HSE06 run on Hf4Nb2Al3C3 in C2/c, neutral C interstitial, 24-atom cell finished: average DOS within approximately ±0.4 eV of the Fermi level = 0.287 states/eV per atom
r2SCAN run on In2Al in C2/c, Cd dopant on an Al site, 1 in 8 (remark: doubtful) finished: average DOS within approximately ±0.4 eV of the Fermi level = 0.387 states/eV per atom
r2SCAN run on Ba3SrLa2O6 in C2 finished: average DOS within approximately ±0.4 eV of the Fermi level = 0.267 states/eV per atom, energy of mixing ΔE_mix (reference states: Ba2LaO3 and Sr2LaO3, both in space group Immm) = 5.718 meV atom⁻¹
HSE06 run on Zr3SnTe8 in P6_3mc, neutral Te self-interstitial, 24-atom cell finished: average DOS within approximately ±0.4 eV of the Fermi level = 0.189 states/eV per atom
v2-sregTM run on Sc3Cu2Zn in P4/mmm, Hg substituting for Zn, 1 in 4 finished: average DOS within approximately ±0.4 eV of the Fermi level = 0.800 states/eV per atom
HSEsol run on In2BPAs2 in Imm2, neutral P self-interstitial, 30-atom cell finished: average DOS within approximately ±0.4 eV of the Fermi level = 0.091 states/eV per atom
r2SCAN run on Ta4V3Rh in P4/mmm, Ti substituting for V (site 3 of 3), 1 in 12 finished: average DOS within approximately ±0.4 eV of the Fermi level = 1.098 states/eV per atom
HISS run on WMo2CrN4 in P3m1, C dopant on a N site (site 5 of 8), 4.17% C (remark: doubtful: the average over energy may be far from the value at the Fermi level itself, and can even change the other way) finished: average DOS within approximately ±0.4 eV of the Fermi level = 0.229 states/eV per atom